Calculated properties

| formula | case | functional | remark | additional specific resistance due to the solute [fΩ m²] | area-normalized resistance [fΩ m²] | mean electron reflectance [%] | Landauer conductance divided by cross-sectional area [×10¹⁵ S/m²] |
|---|---|---|---|---|---|---|---|
| sulfur at the Σ5 [001](310) symmetrical tilt grain boundary in fcc copper | substituting for Cu, 4.95 solute atoms per nm² | r2SCAN + Landauer transport | this method missed its lab check on pure metals' clean boundaries; the solute changed the boundary's structure | 0.509 | 0.662 | 43.1 | 0.6510 |